DFT results

According to PBEsol, Zr3CeO8 (Amm2, #38) has a cell length a of 3.651 Å, a cell parameter along the b axis of 7.269 Å and a cell parameter along the c axis of 10.46 Å.
According to PBEsol, a B_Si center in Ni2SiO4 spinel (1 of 4 replaced) (remark: doubtful: the moment doesn't fit the electron count, so bands are partly filled on this k-mesh) has a net spin magnetic moment per cell of 16.37 μ_B and a largest atomic spin magnetic moment of 1.558 μ_B.